Computed values

Compound & Space group & System & Method & e²qQ/h of ²⁷Al [MHz] & Site spin magnetisation (Voronoi-cell integration) [electrons] \\
\hline
aluminum nitride (AlN) & - & complex formed by germanium replacing aluminum and calcium replacing aluminum, charge +1, spin 1/2, about C1 symmetry, nucleus: Al with 4 N at 1.86 to 1.94 Å, 1.94 Å from the atom with the most spin & DD-PBE0 on HSE06 geometries & 9.53 & -0.001 \\
alpha-alumina & R$\bar{3}$c, No. 167 & complex formed by magnesium replacing aluminum and calcium replacing aluminum, charge -1, spin 1/2, about C1 symmetry, nucleus: Al with 6 O at 1.82 to 1.98 Å, 1.92 Å from the atom with the most spin & r²SCAN on HSE06 geometries & 3.75 & -0.007 \\